Calculated properties

amorphous Si$_{3}$N$_{4}$, surface groups: 4.3 NH$_{2}$/nm² + 4.3 NH/nm², reaction BuNH2 → C4H11N* (in which the surface's N-Si bond parts; BuNH2 = butylamine), in-plane cell area 1.16 nm², pressure of the gas 10 Pa
functional: transition-state theory on rev-vdW-DF2//r²SCAN+rVV10
remark: this method missed its lab check on sticking probabilities; its edge-sharing tetrahedra may be unusually reactive; one patch of a glass that a learned potential made; other bonds change too; the product can fall back, so it assumes a further step that takes 1 s; the slab has a lower form
log10 of the net rate per site in s⁻¹ at 150 °C, for this reaction in the absence of competing ones: -4.1
log10 of the net rate per site in s⁻¹ at 250 °C, for this reaction in the absence of competing ones: -3.5
log10 of the net rate per site in s⁻¹ at 350 °C, for this reaction in the absence of competing ones: -4.3
log10 of the net rate per site in s⁻¹ at 450 °C, for this reaction in the absence of competing ones: -5.7